## orthorhombic GaB3P4 [Amm2]
DFT-r2SCAN results
mean distance from B to its 4 nearest neighbours: 2.024 Å